Calculated properties

formula, method, valence offset (film less substrate) [eV], conduction offset (film less substrate) [eV]
lead zirconate (001)/magnesium oxide (100), r²SCAN+rVV10 with HSE06 band edges, 0.536, -2.62
hexagonal silicon nitride (0001)/sodium lutetium sulfide (0001), r²SCAN+rVV10 with HSE06 band edges, 0.732, 3.27
lithium zinc phosphide (110)/boron arsenide (110), r²SCAN+rVV10 with HSE06 band edges, -0.604, -0.506
"MgMoN2(10-14)/magnesium oxide (100), coincidence cell 2", r²SCAN+rVV10 with HSE06 band edges, 3.44, -1.97
calcium oxide (100)/Cu2MgSiSe4(110), r²SCAN+rVV10 with HSE06 band edges, -1.16, 2.04
Fd-3m MgAl2O4(110) on P-3m1 Cs2PtC2(10-10), r²SCAN+rVV10 with HSE06 band edges, -4.51, 1.24
P63/mmc SrIn2P2(0001) on P21/m HfSe3(001), r²SCAN+rVV10 with HSE06 band edges, -0.292, -0.116
boron phosphide (100)/germanium monosulfide (100), r²SCAN+rVV10 with HSE06 band edges, 0.186, 0.447
orthorhombic strontium zirconate (001)/rubidium bromide (110), r²SCAN+rVV10 with HSE06 band edges, 1.03, 0.970
4H silicon carbide (11-20)/thallium tetrafluoroaluminate (001), r²SCAN+rVV10 with HSE06 band edges, 1.12, -1.00
nickel oxide (100)/lithium fluoride (100), r²SCAN+rVV10 with HSE06 band edges, 3.87, -3.35
lanthanum tantalate (100)/gallium phosphide (110), r²SCAN+rVV10 with HSE06 band edges, -3.03, -0.246
strontium germanate (10-1)/YCuS2(100), r²SCAN+rVV10 with HSE06 band edges, -3.06, -0.442
Ba2ZnAs2(010)/aluminum arsenide (110), r²SCAN+rVV10 with HSE06 band edges, 1.05, 0.182
P3121 GeO2(10-11) on Ia-3 In2O3(100), r²SCAN+rVV10 with HSE06 band edges, -1.39, 1.44
"cubic copper(I) iodide (110)/silicon(100), coincidence cell 3", r²SCAN+rVV10 with HSE06 band edges, -0.500, 0.940
Fd-3m C(100) on Fm-3m KI(100), r²SCAN+rVV10 with HSE06 band edges, -0.0328, 0.561
magnesium aluminate (100)/copper gallium oxide (01-12), r²SCAN+rVV10 with HSE06 band edges, -2.16, 2.67
P2/c ScNbO4(010) on R-3c TeO3(01-12), r²SCAN+rVV10 with HSE06 band edges, 0.946, 2.93
"silver bromide (110)/Te3SeO8(001), coincidence cell 2", r²SCAN+rVV10 with HSE06 band edges, 1.35, -0.624
"F-43m NbFeSb(110) on P21/m TiS3(10-1), fit 2", r²SCAN+rVV10 with HSE06 band edges, 0.316, 0.486
"Pnma Sb2Se3(100) on Fd-3m Ge(100), fit 2", r²SCAN+rVV10 with HSE06 band edges, -1.11, -0.437
zinc selenide (110)/silver cobalt oxide (10-10), r²SCAN+rVV10 with HSE06 band edges, 0.443, -0.0108
Te4O9(0001)/hexagonal molybdenum ditelluride (0001), r²SCAN+rVV10 with HSE06 band edges, -2.29, 0.123